Calculated properties

Mg2HfSnO6 [R3] was studied in r²SCAN, where its maximum squared thickness-shear coupling factor equals 0.9 %, its maximum effective transverse piezoelectric coefficient e_31,f equals 0.59 C m⁻² and its largest energy harvesting figure of merit e_31,f²/ε equals 2.9 GPa.

RbVO(PO4) [P212121, No. 19] was studied in r²SCAN+U and HSE06, where its maximum squared thickness-shear coupling factor equals 0.4 %, its maximum effective transverse piezoelectric coefficient e_31,f equals 0.08 C m⁻² and its largest energy harvesting figure of merit e_31,f²/ε equals 0.13 GPa.

SrTaO2N [Cc, No. 9] was studied in r²SCAN, where its maximum squared thickness-shear coupling factor equals 18.8 %, its maximum effective transverse piezoelectric coefficient e_31,f equals 4.95 C m⁻² and its largest energy harvesting figure of merit e_31,f²/ε equals 24.2 GPa.

CdTe [P6422, No. 181] was studied in r²SCAN+rVV10 and r²SCAN, where its maximum squared thickness-shear coupling factor equals 0.8 %, its maximum effective transverse piezoelectric coefficient e_31,f equals 0.31 C m⁻² and its largest energy harvesting figure of merit e_31,f²/ε equals 0.6 GPa.

Within r²SCAN+rVV10 and r²SCAN, ZnSnSbP [Cc, No. 9] is found to have a maximum squared thickness-shear coupling factor of 0.1 %, a maximum effective transverse piezoelectric coefficient e_31,f of 0.11 C m⁻² and a largest energy harvesting figure of merit e_31,f²/ε of 0.1 GPa.

BaCrF5 [P212121, No. 19] was studied in r²SCAN+U and HSE06, where its maximum squared thickness-shear coupling factor equals 0.4 %, its maximum effective transverse piezoelectric coefficient e_31,f equals 0.10 C m⁻² and its largest energy harvesting figure of merit e_31,f²/ε equals 0.1 GPa.

SnV3O9 [Cc, No. 9] was studied in r²SCAN+U and HSE06, where its maximum squared thickness-shear coupling factor equals 0.3 %, its maximum effective transverse piezoelectric coefficient e_31,f equals 0.09 C m⁻² and its largest energy harvesting figure of merit e_31,f²/ε equals 0.1 GPa.

Within r²SCAN+U and HSE06, Ce(HCO2)3 [R3m, No. 160] is found to have a maximum squared thickness-shear coupling factor of 4.3 %, a maximum effective transverse piezoelectric coefficient e_31,f of 0.38 C m⁻² and a largest energy harvesting figure of merit e_31,f²/ε of 2.0 GPa.

Ba5Ga4Se10 [Fmm2, No. 42] was studied in r²SCAN+rVV10 and r²SCAN, where its maximum squared thickness-shear coupling factor equals 2.5 %, its maximum effective transverse piezoelectric coefficient e_31,f equals 0.27 C m⁻² and its largest energy harvesting figure of merit e_31,f²/ε equals 0.52 GPa.

Within r²SCAN, half-Heusler DyPtSb is found to have a maximum squared thickness-shear coupling factor of 1.2 %, a maximum effective transverse piezoelectric coefficient e_31,f of 0.38 C m⁻² and a largest energy harvesting figure of merit e_31,f²/ε of 0.86 GPa.

Within r²SCAN, MgGa2GeN4 [I-42m, No. 121] is found to have a maximum squared thickness-shear coupling factor of 2.1 %, a maximum effective transverse piezoelectric coefficient e_31,f of 0.58 C m⁻² and a largest energy harvesting figure of merit e_31,f²/ε of 3.9 GPa.

kesterite Cu2BeSnSe4 was studied in r²SCAN, where its maximum squared thickness-shear coupling factor equals 0.2 %, its maximum effective transverse piezoelectric coefficient e_31,f equals 0.10 C m⁻² and its largest energy harvesting figure of merit e_31,f²/ε equals 0.1 GPa.

PtGeSe [Pca21, No. 29] was studied in r²SCAN, where its maximum squared thickness-shear coupling factor equals 0.3 %, its maximum effective transverse piezoelectric coefficient e_31,f equals 0.34 C m⁻² and its largest energy harvesting figure of merit e_31,f²/ε equals 0.5 GPa.

Within r²SCAN+U and HSE06, CoGaCrO4 [P4122, No. 91] is found to have a maximum squared thickness-shear coupling factor of 0.0 %, a maximum effective transverse piezoelectric coefficient e_31,f of 0.00 C m⁻² and a largest energy harvesting figure of merit e_31,f²/ε of 0 GPa.

Within r²SCAN, TaRuAs [F-43m, No. 216] is found to have a maximum squared thickness-shear coupling factor of 0.7 %, a maximum effective transverse piezoelectric coefficient e_31,f of 0.46 C m⁻² and a largest energy harvesting figure of merit e_31,f²/ε of 0.82 GPa.

Mg3Te2Se [Cc, No. 9] was studied in r²SCAN+rVV10 and r²SCAN, where its maximum squared thickness-shear coupling factor equals 2.4 %, its maximum effective transverse piezoelectric coefficient e_31,f equals 0.19 C m⁻² and its largest energy harvesting figure of merit e_31,f²/ε equals 0.6 GPa.

Within r²SCAN, CaGeN2 [I-42d] is found to have a maximum squared thickness-shear coupling factor of 40.8 %, a maximum effective transverse piezoelectric coefficient e_31,f of 4.24 C m⁻² and a largest energy harvesting figure of merit e_31,f²/ε of 96.5 GPa.

In2VO5 [Pna21] was studied in PBEsol+U, where its maximum squared thickness-shear coupling factor equals 0.2 %, its maximum effective transverse piezoelectric coefficient e_31,f equals 0.27 C m⁻² and its largest energy harvesting figure of merit e_31,f²/ε equals 0.4 GPa.

ZnIn2Te3S [P1] was studied in r²SCAN+rVV10 and r²SCAN, where its maximum squared thickness-shear coupling factor equals 1.3 %, its maximum effective transverse piezoelectric coefficient e_31,f equals 0.20 C m⁻² and its largest energy harvesting figure of merit e_31,f²/ε equals 0.38 GPa.

Within r²SCAN, In4Sn3O12 [P1, No. 1] is found to have a maximum squared thickness-shear coupling factor of 1.2 %, a maximum effective transverse piezoelectric coefficient e_31,f of 0.48 C m⁻² and a largest energy harvesting figure of merit e_31,f²/ε of 1.4 GPa.

Within r²SCAN+U and HSE06, langasite Ba3Co3(TeO6)(PO4)2 is found to have a maximum squared thickness-shear coupling factor of 8.2 %, a maximum effective transverse piezoelectric coefficient e_31,f of 0.69 C m⁻² and a largest energy harvesting figure of merit e_31,f²/ε of 5.4 GPa.

rhombohedral GdCr3(BO3)4 was studied in r²SCAN+U and HSE06, where its maximum squared thickness-shear coupling factor equals 7.9 %, its maximum effective transverse piezoelectric coefficient e_31,f equals 1.18 C m⁻² and its largest energy harvesting figure of merit e_31,f²/ε equals 15.5 GPa.

Within r²SCAN, Ba3Sc2Ge4O14 [C2, No. 5] is found to have a maximum squared thickness-shear coupling factor of 4.5 %, a maximum effective transverse piezoelectric coefficient e_31,f of 0.68 C m⁻² and a largest energy harvesting figure of merit e_31,f²/ε of 4.5 GPa.

CoInTeO6 [P312, No. 149] was studied in r²SCAN+U, where its maximum squared thickness-shear coupling factor equals 0.5 %, its maximum effective transverse piezoelectric coefficient e_31,f equals 0.38 C m⁻² and its largest energy harvesting figure of merit e_31,f²/ε equals 1.5 GPa.